Within r2SCAN+rVV10, one Ne atom in amorphous SiO2 of low density (at one cell's bottleneck, centred 2.93 Å from the nearest atom of the undisturbed glass, closest contact Ne to O 2.95 Å) (remark: the glass is a bond-switching model; a lower path may be missing; the top is approximate, as no saddle converged) is found to have a distance covered in the barrier-crossing hop of 3.0 Å, a max. net displacement of a matrix atom in the diffusion jump of 0.0 Å, an energy barrier for that single jump from its higher-energy side at coarser settings of 0.01 eV and a barrier height of that single hop above the lower of its two minima, at coarser numerical settings of 0.03 eV.